compound	case	method	remark	Et − Ev (+3/+2), In0.5Ga0.5As [eV]
near-interface As vacancy at Al2O3 on As-terminated In0.5Ga0.5As(001)	interface 1, upper (001) surface of In0.5Ga0.5As, As-terminated, adjoining Al2O3: site 3.8 Å within In0.5Ga0.5As, bonded to 2 Ga + 2 In	TASK	one site in one model; one charge is only metastable; the same calculation in HSE06 missed its lab check	-0.20